Calculated properties

Compound & Space group & Functional & Formation energy per atom [eV atom⁻¹] \\
\hline
AcInTe & P4/nmm & DFT (PBEsol) & -0.9 \\
AgCdZnTe$_{3}$ & C2/m & r²SCAN+rVV10 & -0.3 \\
LaLuTiO$_{5}$ & P2$_{1}$/c & hybrid DFT (HSE06) & -3.5 \\
La$_{6}$Cu$_{7}$GaO$_{14}$ & R$\bar{3}$ & DFT (PBEsol) & -2.1 \\
Zr$_{3}$Pb$_{2}$N$_{2}$ & R$\bar{3}$m & DFT (r2SCAN) & -1.1 \\
CdAl$_{2}$Te$_{4}$ & Pc & r²SCAN+rVV10 & -0.5 \\
Ba20Bi3Sc8O28 & P4/mmm & DFT (r2SCAN) & -3.0 \\
GdMg$_{3}$(BF$_{4}$)$_{8}$ & P$\bar{1}$ & r²SCAN+rVV10 & -3.3 \\